| compound | theory | remark | result |
|---|---|---|---|
| melt-quenched amorphous Sb–Se–S (9 at.% Sb, 75 at.% Se and 16 at.% S) | r2SCAN+rVV10 | a learned potential made the glass | density ρ 4.099 g/cc; elastic modulus (E) 12.4 GPa; average nearest-neighbor bond length 2.388 angstrom; formation energy per atom (E_form) 0.0493 eV per atom |
| melt-quenched amorphous arsenic-selenium (40 at.% As and 60 at.% Se) | a learned potential | - | density ρ 4.254 g/cc; total atomic number density 33.12 atoms/nm³; mean coordination number 2.407 |
| a-Fe–Co–Nb–P (57 at.% Fe, 16 at.% Co, 11 at.% Nb and 16 at.% P) | DFT (r2SCAN) | a learned potential made the glass | density ρ 7.569 g/cc; mean coordination number 12.4; average nearest-neighbor bond length 2.611 angstrom; formation energy per atom (E_form) -0.113 eV per atom |
| amorphous Ni43Au40P17 | DFT (r2SCAN) | a learned potential made the glass | density ρ 12.79 g/cc; mean coordination number 11.1; average nearest-neighbor bond length 2.641 angstrom; formation energy per atom (E_form) -0.139 eV per atom |
| amorphous Si70Al30 oxynitride with 60% N | r2SCAN+rVV10 | a learned potential made the glass | density ρ 2.922 g/cc; elastic modulus (E) 186 GPa; avg. CN of cations 4.05; average nearest-neighbor bond length 1.749 angstrom; formation energy per atom (E_form) -1.82 eV per atom |
| amorphous copper-zirconium (50 at.% Cu and 50 at.% Zr) | DFT (r2SCAN) | a learned potential made the glass | density ρ 7.394 g/cc; mean coordination number 12.1; average nearest-neighbor bond length 2.906 angstrom; formation energy per atom (E_form) -0.0520 eV per atom |
| amorphous Si61Li25B14 oxide | r2SCAN+rVV10 | a learned potential made the glass | density ρ 2.287 g/cc; elastic modulus (E) 64.0 GPa; avg. CN of cations 3.82; average nearest-neighbor bond length 1.684 angstrom; formation energy per atom (E_form) -2.82 eV per atom |
| melt-quenched amorphous Si-La-O-N (cation ratio Si:La = 80:20, N/(N+O) = 0.16) | a learned potential | - | density ρ 3.302 g/cc; total atomic number density 70.49 atoms/nm³; cation coordination number (average) 4.55 |